First-principles data

Formula	Space group	Method	Formation energy [eV per atom]	experiment
Ta2PtAl3	P63/mmc	PBEsol	-0.6	-
CaAl2O4	P6322	r2SCAN	-3.2	CaAl2O4 (orthorhombic): formation enthalpy = -2326 kJ/mol